With transition-state theory on rev-vdW-DF2//r2SCAN+rVV10, we obtain for the reaction O-H* + Hf(NMe2)4 → O-Hf(NMe2)3* + HNMe2 (Hf(NMe2)4 = tetrakis(dimethylamido)hafnium) at a full inhibitor layer of acetic acid (bound by AcOH + OH* → C2H3O2* + H2O; 3.4 per nm²), less one molecule per cell, on amorphous SiO$_{2}$ surface bearing 4.1 OH groups per nm² (lateral cell area 1.45 nm², under 10 Pa of gas) (remark: not checked against measurements; from a constrained structure, not a true saddle; one patch of a glass that a learned potential made; the slab has a lower form; with estimated vibrations) a log10 of the net rate per site in s⁻¹, ignoring competing reactions (150 °C) of 2.3, a log10 of the net rate per site in s⁻¹, ignoring competing reactions (250 °C) of 0.9 and a log10 of the net rate per site in s⁻¹, ignoring competing reactions (350 °C) of -0.1.